DFT results

| Crystal | Case | Functional | Remark | Result |
|---|---|---|---|---|
| reaction MoCp(CO)2(NO)* → MoCp(CO)2* + NO* on Mo(110) precovered with 4.6 H per nm² | 1.75 nm² cell | r2SCAN+rVV10//rev-vdW-DF2 | the same calculation in rev-vdW-DF2 missed its lab check on clean surfaces' barriers; only an estimate, as no saddle converged | ETS − EIS, with the adsorbed reactant as initial state 0.64 eV; transition-state energy relative to the gas-phase reactant -6.09 eV; change in apparent activation energy relative to the clean surface, both measured from the gas phase 0.17 eV |
| splitting of surface-bound Pt(CO) into one platinum adatom and adsorbed CO on the silicon-terminated (011) face of PtSi (unit-cell edges b < a < c) | - | r2SCAN+rVV10//rev-vdW-DF2 | the same calculation in rev-vdW-DF2 missed its lab check | ETS − EIS, with the adsorbed reactant as initial state 1.63 eV |
| CH3C(CH)CH* → CH3CCH* + CH* on Si-terminated Mo3Si(110) | - | r2SCAN+rVV10//rev-vdW-DF2 | the same calculation in rev-vdW-DF2 missed its lab check | ETS − EIS, with the adsorbed reactant as initial state 1.17 eV |
| reaction Al(iPr-amd)Cl2* → Al(iPr-amd)Cl* + Cl* on Al-terminated θ-CuAl2(001) | iPr-amd: N,N'-diisopropylacetamidinate | RPBE//rev-vdW-DF2 | the reactant is unbound in this method, so this means little | ETS − EIS, with the adsorbed reactant as initial state 0.22 eV |
| reaction cyclo[CH(Si)CHCHCHCH]* → (Cp)* + Si* on Ru/Si-terminated CsCl-type RuSi(110) | - | optB88-vdW//rev-vdW-DF2 | the same calculation in rev-vdW-DF2 missed its lab check | ETS − EIS, with the adsorbed reactant as initial state 0.53 eV |
| the reaction SiCl2OH* → SiCl2* + OH* on Mo/Si-terminated tetragonal MoSi2(110) | - | optB88-vdW//rev-vdW-DF2 | the same calculation in rev-vdW-DF2 missed its lab check | ETS − EIS, with the adsorbed reactant as initial state 0.64 eV |
| splitting of surface-bound MoNCl into surface-bound MoCl and one nitrogen adatom on the (001) face of beta-Mo2N terminated by molybdenum and nitrogen | - | r2SCAN+rVV10//rev-vdW-DF2 | the same calculation in rev-vdW-DF2 missed its lab check; the surface itself rearranges | ETS − EIS, with the adsorbed reactant as initial state 0.98 eV |
| the reaction BBB* → B2* + B* on Si-terminated NbSi2(10-12) | - | RPBE//rev-vdW-DF2 | the surface itself rearranges; the saddle has no imaginary mode on a rigid slab | ETS − EIS, with the adsorbed reactant as initial state 0.44 eV |
| the reaction SiH3F* → SiH3* + F* on Si/Ti-terminated C54-TiSi2(131) (axes a < b < c) | - | optB88-vdW//rev-vdW-DF2 | the same calculation in rev-vdW-DF2 missed its lab check | ETS − EIS, with the adsorbed reactant as initial state 0.17 eV; transition-state energy relative to the gas-phase reactant -1.04 eV |
| CH3N(CH2)CH2* → CH3NCH2* + CH2* on Al/Sc-terminated Al3Sc(111) | - | RPBE//rev-vdW-DF2 | - | ETS − EIS, with the adsorbed reactant as initial state 1.35 eV |
| SiBrCl3_ads → SiBrCl2_ads + Cl_ads on silicon-terminated TaSi2(10-12) | - | optB88-vdW//rev-vdW-DF2 | the same calculation in rev-vdW-DF2 missed its lab check | ETS − EIS, with the adsorbed reactant as initial state 0.51 eV; transition-state energy relative to the gas-phase reactant -0.05 eV |
| surface dissociation step COOH* + * → CO2* + H* on N/Ti-terminated TiN(100) | - | rev-vdW-DF2 | this method missed its lab check | ETS − EIS, with the adsorbed reactant as initial state 0.93 eV |